DFT results

When Fm-3m SrS(100) on Fm-3m NaBr(100) is calculated with r²SCAN+rVV10 with HSE06 band edges, the VBO (SrS relative to NaBr) is 1.58 eV and the CBO (SrS relative to NaBr) is -0.342 eV.
We ran r²SCAN+rVV10 on tetragonal CoPt(101) on top of hexagonal ScB₂(0001) and found that its separation work is 4.73 J/m^2, its d_min (film–substrate) is 2.10 Å and its work function difference (CoPt minus ScB₂) is -0.683 eV.
When face-centered cubic Al(111) deposited on hexagonal perovskite Ba₅Ta₄O₁₅(0001) is calculated with r²SCAN+rVV10 with HSE06 band edges (remark: this method failed a lab check: a barrier's change between two metals on one substrate), the n-SBH is 0.452 eV and the p-SBH is 3.90 eV.
We ran r²SCAN+rVV10 on P42/mnm Ti2N(110) on Pnma CoB(210) and found that its separation work is 4.56 J/m^2, its d_min (film–substrate) is 2.23 Å and its work function difference (Ti₂N minus CoB) is -1.93 eV.
When hexagonal MoP(101̄1) on top of orthorhombic Ag₂SiO₃(011) is calculated with r²SCAN+rVV10, the d_min (film–substrate) is 2.11 Å and the dipole potential step across the interface is -0.0768 eV.
We ran r²SCAN+rVV10 on face-centered cubic Rh(100) on top of tetragonal FeNi(001) and found that its separation work is 5.25 J/m^2, its d_min (film–substrate) is 2.31 Å and its work function difference (Rh minus FeNi) is 0.344 eV.
We ran r²SCAN+rVV10 with HSE06 band edges on orthorhombic CaSO₄(001) covered by cubic AlP(110) and found that its VBO (AlP relative to CaSO₄) is 3.56 eV and its CBO (AlP relative to CaSO₄) is -2.39 eV.
When orthorhombic Sr₂Ge(001) on top of monoclinic TaON(100) is calculated with r²SCAN+rVV10, the separation work is 1.22 J/m^2, the d_min (film–substrate) is 2.36 Å and the dipole potential step across the interface is -2.73 eV.